Compound  Space group  System  Theory  Remark  Result
RbMn5S8  C2/m  -  HSE06 hybrid DFT  -  calculated band gap 0.00 eV
La2Pd4Ge3As  P4mm  neutral missing Pd atom (next to 2 As and 2 Ge), pure-element reservoirs, 30-atom supercell  BEEF-vdW  doubtful: it includes the strain energy of another functional's geometry  formation energy 0.96 eV
Au8CuIn2  Immm  (001) slab, slab thickness = 11.8 Å  r2SCAN meta-GGA  -  work function 4.56 eV
Hf3Ti3Ge2Si  P31m  neutral Hf antisite on the Ti site, 27-site supercell  r2SCAN meta-GGA  -  density of states within about 0.4 eV of the Fermi level 0.550 states/eV per atom